Computed values

r2SCAN predicts that Sr2Pd6Bi (No. 12) has an avg. Bader vol. (Sr) of 18.1 Å^3, an avg. Bader vol. (Pd) of 21.1 Å^3 and an avg. Bader vol. (Bi) of 24.1 Å^3. r2SCAN+rVV10 predicts that Tl3LaTb2Te6 (No. 12) has a formation energy per atom of -1.27 eV/atom.